Calculated properties

ordered HfGa1.5Al1.5 [Pmmm] was studied in r²SCAN, where its absorption of a small sphere in water (400 to 700 nm) equals 15 μm²/μm³ and its absorption of a small sphere in water (700 to 1350 nm) equals 4.1 μm²/μm³.
Al4Cu7Ga [P-1] was studied in r²SCAN, where its absorption of a small sphere in water (400 to 700 nm) equals 11 μm²/μm³ and its absorption of a small sphere in water (700 to 1350 nm) equals 5.1 μm²/μm³.
Within r2SCAN+rVV10 shifted to the HSE06 gap, NSeTa [R-3m] is found to have a refractive index at long wavelengths of 3.54, an electronic permittivity of 12.6, a refractive index at 589 nm of 4.05, a birefringence at long wavelengths of 0.588, a birefringence at 589 nm of 0.702 and an onset of direct absorption at 1 per μm of 1.27 eV.
Within r²SCAN, Mg2Pt9W [P4/mmm] is found to have a shear modulus of 100 GPa, a Young's modulus of 263 GPa, a Poisson ratio of 0.31, a density of 18.1 g/cm³, a hydrostatic bulk modulus of 230 GPa and a universal anisotropy index of 0.24.